[TASK] interstitial H near the interface of orthorhombic Hf0.5Zr0.5O2(100) on amorphous Al2O3, 3.6 Å into the amorphous Al2O3 from interface 1, bonded to 1 O at charge +1, bonded to 2 Al at charge -1 (remark: one site in one model; a metastable level in HSE06; the same calculation in HSE06 missed its lab check): CTL (0/-1) relative to the o-Hf0.5Zr0.5O2 VBM = 1.61 eV
[TASK] H_i near the o-Hf0.5Zr0.5O2(100)/a-SiO2 interface, 1.8 Å into the amorphous SiO2 from interface 1, bonded to 1 O at charge +1, bonded to 1 Si at charge -1 (remark: one site in one model; its depth differs with its charge; the same calculation in HSE06 missed its lab check): CTL (+1/-1) relative to the o-Hf0.5Zr0.5O2 VBM = 3.44 eV